In2YRbI6 (R3), neutral V_I (2-fold site), 30 atoms per supercell | r²SCAN | cell spin magnetic moment: 1 μB | largest local magnetic moment (spin contribution): 0.130 μB
InPt4Hf (P21/m), neutral In_Hf, 24-atom supercell, referenced to the pure elements | r²SCAN | defect formation enthalpy ΔHf: 2.58 eV
TaCuRb2Se4 (Fddd), (010) face, 10.4-Å-thick slab | HISS (remark: doubtful: it includes the strain energy of another functional's geometry) | surface formation energy: 0.22 J m⁻²
VMoS3Te (P-6m2), Re_Mo (next to 6 S), 1-in-6 replacement | r²SCAN | average DOS within approximately ±0.4 eV of the Fermi level: 0.416 states/eV per atom | spin polarization near EF: -25.73 % | cell spin magnetic moment: 5.19 μB | largest local magnetic moment (spin contribution): 0.877 μB
scheelite-type zirconium germanate, Ga_Zr, 1-in-8 replacement | r2SCAN+rVV10 | cell spin magnetic moment: 1 μB | largest local magnetic moment (spin contribution): 0.075 μB
CuPSe (Pnma), (001) surface, 10.7 Å film | r2SCAN+SOC | average DOS within approximately ±0.2 eV of the Fermi level: 0.476 states/eV per atom
IrFe5 (Cmmm), (010) face, 8.6-Å-thick slab | r²SCAN | average DOS within approximately ±0.2 eV of the Fermi level: 0.798 states/eV per atom | largest local magnetic moment (spin contribution): 3.318 μB
ordered Hf0.125Zr0.25Ti0.625N (R3m), O_N (site 6 of 8), 12.5% O doping | PBEsol+U | average DOS within approximately ±0.4 eV of the Fermi level: 0.401 states/eV per atom
RhRuBaP2 (I-4m2) | HSEsol | average DOS within approximately ±0.4 eV of the Fermi level: 0.288 states/eV per atom
NiCo3 (P63/mmc), neutral H_i, 24 atoms per supercell | r²SCAN | average DOS within approximately ±0.4 eV of the Fermi level: 0.613 states/eV per atom | spin polarization near EF: -59.60 % | cell spin magnetic moment: 35.93 μB | largest local magnetic moment (spin contribution): 1.929 μB
IrSr3O6 (C2/m) | PBEsol (remark: doubtful: two programs disagree under PBEsol) | enthalpy of formation: -2.14 eV/atom
calcium zinc oxysulfide (P63mc), (11-20) face, 3.7-Å-thick slab | PBEsol | ionization energy: 5.49 eV
MoTaS3Se (R3m), neutral Se_S (site 2 of 3), 24-atom supercell, referenced to the pure elements | r2SCAN+D3(BJ) | defect formation enthalpy ΔHf: 0.57 eV
Ag3Au8Sr (Cm) | PBEsol | average DOS within approximately ±0.4 eV of the Fermi level: 0.269 states/eV per atom | modulus of rigidity (Hill average): 31.79 GPa | VRH-averaged elastic modulus E: 86.86 GPa | polycrystalline Poisson's ratio ν (Hill average): 0.366
BeCN2 (I-42d), (110) surface, 10.9 Å film | HSEsol | calculated band-gap energy: 5.73 eV
MnTiO4 (P21/c), neutral V_Mn, 36 atoms per supercell | DD-RSH-CAM (remark: doubtful) | calculated largest gap near EF: 0.787 eV
Sr2SiF8 (C2/m), (001) face, 8.7-Å-thick slab | HSE06 | calculated minimum vertical band gap: 7.274 eV
WTaSe3Te (Imm2), neutral Te_Se (site 2 of 3), 24 atoms per supercell | r2SCAN+rVV10 | avg. 1NN radial relaxation around the defect (+ outward, − inward): 0.048 Å | largest displacement of a host atom: 0.061 Å
VAl2O5 (Cmcm), (010) face, 9.3-Å-thick slab | vdW-DF-cx (remark: doubtful: it includes the strain energy of another functional's geometry) | surface formation energy: 1.35 J m⁻²
RhFeSrAs2 (I-4m2), (100) face, 6.0-Å-thick slab | r²SCAN | avg. NN distance rNN: 2.538 Å | z_max − z_min of the slab's atomic positions: 4.287 Å | shortest interatomic contact: 2.314 Å
CuCo3 (P4/mmm) | PBEsol | unit cell dimension a: 2.466 Å | c-axis length: 7.018 Å
Zr12In3Ga (P4/mmm), neutral In vacancy (site 2 of 2), 32-atom cell | r²SCAN | average DOS within approximately ±0.4 eV of the Fermi level: 0.941 states/eV per atom
SnGe5 (Cm), As_Sn, 1-in-6 replacement | PET-OMat-S+D3(BJ) (machine-learned potential) | substitution energy E_sub: 0.31 eV
MoTaB, slab cut parallel to the (001) plane, ≈8-Å-thick layer, indices in the ordered crystal's lattice basis | HSE06 | average DOS within approximately ±0.2 eV of the Fermi level: 0.425 states/eV per atom
AgRb2AsS4 (P-1), neutral V_Ag, 32 atoms per supercell | r²SCAN | avg. 1NN radial relaxation around the defect (+ outward, − inward): 0.202 Å | largest displacement of a host atom: 0.544 Å
Sb3AsTe3 (C2/m), neutral V_Sb (site 2 of 3), 42-atom supercell, referenced to the pure elements | rVV10 | defect formation enthalpy ΔHf: 0.95 eV
Pd2SrP4, slab cut parallel to the (100) plane, ~10 Å thick, indexed on the ordered crystal's axes, outermost P replaced by As | HSE06 | calculated band-gap energy: 0.00 eV
Ge3Si2C (P3m1), (11-20) face, 7.3-Å-thick slab | PBEsol | electron work function: 4.61 eV
silver bichromate (C2/m), vanadium-for-Cr substitution, 1-in-6 replacement | RS-DDH (remark: doubtful) | cell spin magnetic moment: 0.250 μB | largest local magnetic moment (spin contribution): 0.125 μB
hexagonal zinc metatitanate, As_Ti, 1-in-8 replacement | DD-r2SCANH | calculated largest gap near EF: 2.767 eV | calculated highest occupied to lowest unoccupied eigenvalue gap: 1.734 eV | cell spin magnetic moment: 1 μB | largest local magnetic moment (spin contribution): 0.204 μB [experiment: undoped ZnTiO3 (R-3): band gap = 3.06 eV]
CoC4N2H4Cl2, neutral V_C in a sheet, 26 atoms per supercell | r²SCAN | cell spin magnetic moment: 6 μB | largest local magnetic moment (spin contribution): 2.619 μB
Pd5Ag3 (Imm2) | EAM (force field) | cell volume per atom: 15.5 A^3/atom